First-principles data

1. hafnium carbide HfC (Fm-3m), silicon substitutional on hafnium (Si_Hf), chemical potentials bounded by the elemental phases or spontaneous vacancy formation, competing compounds not considered: RPBE on r2SCAN geometries (remark: not checked against measurements) solution energy of Si under Hf-rich conditions, relative to bulk Si 4.58 eV, solution energy of Si under C-rich conditions, relative to bulk Si 3.46 eV